Calculated properties

Q: What does r2SCAN with HSE06 band edges give for Re_Ca in CaF2 (Fm-3m) (remark: a further charge may be stable)?
A: The lowest stable charge is -4 e.

Task: estimate the r2SCAN+rVV10 with HSE06 band edges result for interstitial As in MgZnSe2 (P-4m2) (an ordered alloy) (remark: a lower state may be missing).
Answer: lowest stable charge -1 e

Task: estimate the r2SCAN with HSE06 band edges result for Fe_Sc in bixbyite Sc2O3 (8a site, CN = 6 (O), d_avg = 2.12 Å) (remark: a charge may not be stable; this method missed its lab check).
Answer: lowest stable charge -2 e

Task: estimate the DD-RSH-CAM result for Na_Zn in ordered ZnSe0.25S0.75 (P-43m) (atomically ordered alloy) (remark: a lower state may be missing; a further charge may be stable; this method missed its lab check).
Answer: lowest stable charge -1 e

Q: What does DD-RSH-CAM give for Ag_i in ordered Sc0.125Al0.875N (Cm) (atomically ordered alloy) (remark: a lower state may be missing; a charge may not be stable; this method missed its lab check)?
A: The lowest stable charge is -2 e.

Task: estimate the r2SCAN with HSE06 band edges result for Bi_Si in Si2CN4 (Aea2) (remark: a charge may not be stable; a further charge may be stable; the carriers may be the host's own; this method missed its lab check).
Answer: lowest stable charge -3 e

Q: What does r2SCAN with HSE06 band edges give for P_i in ordered Mg0.125Zn0.875Se (F-43m) (atomically ordered alloy) (remark: a lower state may be missing; a further charge may be stable)?
A: The lowest stable charge is -1 e.